Computed values

[r2SCAN] Ruddlesden-Popper Sr2TiO4 [I4/mmm], (101) surface, ending in half a plane of O over Sr: outward relaxation of surface O atoms relative to the slab center = -0.02 Å
[r2SCAN] double perovskite LiLa2ReO6(010) surface, top layer O, then O: outward relaxation of surface O atoms relative to the slab center = -0.23 Å
[r2SCAN+rVV10] Rb1 S2 Tm1(0001) surface [R-3m, No. 166], top layer half a layer of Rb, then S (remark: The ionisation energy lies outside the usual range, so it may be wrong): outward relaxation of surface Rb atoms relative to the slab center = -0.32 Å
[r2SCAN] Ag2 Ca1 F8 Ir1(001) surface [P2/m, No. 10], top layer half a layer of Ag, then F: outward relaxation of surface Ag atoms relative to the slab center = -0.27 Å